When ZnAl₂ (P3̄m1) is calculated with rev-vdW-DF2, the ΔH_f is 0.01 eV/atom. We ran r²SCAN on yttrium trifluoride (P3̄c1) and found that its bulk modulus B_0 is 137 GPa. We ran the Boltzmann equation for a metal (r2SCAN, scaled by Ziman's formula, with PBEsol's spin-orbit correction) on Y₃Te₂S₂ (C2/m) and found that its phonon-limited resistivity at 77 K from the Ziman formula (r2SCAN, including any spin-orbit correction) is 7.12 μΩ cm. We ran r²SCAN on CuPdS2 (P21/c) and found that its bulk modulus B_0 is 86 GPa. We ran PBE0 on SrLu2O4 (Cmcm) and found that its optical dielectric constant is 3.69, its min ω_opt(Γ) is 44 cm⁻¹ and its highest optical phonon frequency for q → 0 including the nonanalytic term is 625 cm⁻¹. We ran r²SCAN on MgCd₃S₄ (P4̄3m) and found that its LTC in the direction of easiest heat flow at 300 K from the phonon Boltzmann equation at the r2SCAN level is 8.84 W m-1 K-1. We ran r²SCAN on the (110) face of Rb₂HgSnTe₄ (I4̄2m) and found that its ionisation energy is 3.44 eV. When NaFe₂Si₂ (I4/mmm) is calculated with r²SCAN, the computed E_g is 0.00 eV. When RePd₃ (P6̄m2) is calculated with r2SCAN+rVV10, from the optical spectrum, the intraband plasma frequency is 6.45 eV. We ran PBEsol, with the gap widened to HSE06's on gallium sesquisulfide (Imm2) and found that its electronic dielectric constant with a scissor shift to the HSE06 band gap is 5.2 and its static dielectric constant with the band gap corrected to the HSE06 value is 9.0. We ran HSE06 on calcium pyroniobate (P3̄1m) and found that its computed E_g^dir is 6.16 eV. We ran r²SCAN on the (110) face of Hf₂Ni (I4/mcm) (NM calculation) and found that its surface energy per unit area is 2.21 J m⁻².